DFT results

Al₄CuLa₂Pd₃ (P4̄m2, no. 115)
functional: GGA-PBEsol
formation energy: -0.7 eV per atom

Al₅As₃InP₃ (P3m1, no. 156)
functional: HSE
formation energy: -0.6 eV per atom

AsBiIn₄PSb (Pm, no. 6)
functional: r²SCAN
formation energy: -0.2 eV per atom

AlFe₃GeSi (P4/nmm, no. 129)
functional: r²SCAN
formation energy: -0.1 eV per atom

Fe₁₁Si (Cmmm, no. 65)
functional: GGA-PBEsol
formation energy: -0.1 eV per atom

CoNi₂Sn₃ (P3̄m1, no. 164)
functional: RPA@r2SCAN
formation energy: 0.0 eV per atom

Ti3MoCu4 (R-3m)
functional: MACE-MPA-0 (machine-learned potential)
formation energy: 0.0 eV per atom

ordered Mg₀.₃₇₅Zn₀.₆₂₅S₀.₇₅Se₀.₂₅ (P3m1, no. 156)
functional: GGA-PBEsol
formation energy: -1.0 eV per atom

O₅Sc₂Sr₂ (P4/mmm, no. 123)
functional: GGA-PBEsol
formation energy: -3.2 eV per atom

AuSn (P2₁/m, no. 11)
functional: GGA-PBEsol
formation energy: -0.2 eV per atom
measured: AuSn (hexagonal, P63/mmc): formation enthalpy = -30.5 kJ/mol (298 K)

Al₄Ba₂CuIr (Amm2, no. 38)
functional: SOGGA
remark: doubtful: it includes the strain energy of another functional's geometry
formation energy: -0.4 eV per atom

ordered RuNiCuAl₀.₅Ga₀.₅ (P4mm, no. 99)
functional: PET-OMat-S (machine-learned potential)
formation energy: -0.1 eV per atom

GeP₄TiZn₂ (I4̄, no. 82)
functional: GGA-PBEsol
formation energy: -0.2 eV per atom

ordered Cs₁.₅K₀.₅AgAs (Pm, no. 6)
functional: TPSS
formation energy: -0.3 eV per atom

Hf₂In₂MnS₆ (C2/m, no. 12)
functional: MACE-MPA-0 (machine-learned potential)
formation energy: -1.0 eV per atom

TiVMo2N4 (P3m1)
functional: GGA-PBEsol
formation energy: -1.1 eV per atom